Computed values

1. Re diffusion along the (11-21)[1-100] symmetric tilt grain boundary in hcp Ru: RPBE (remark: the same calculation in r2SCAN missed its lab check) energy barrier for migration along [1-100] of the pair formed by Re on a Ru site and a Ru vacancy 1.39 eV, energy barrier for migration along [11-2-6] of the pair formed by Re on a Ru site and a Ru vacancy 1.44 eV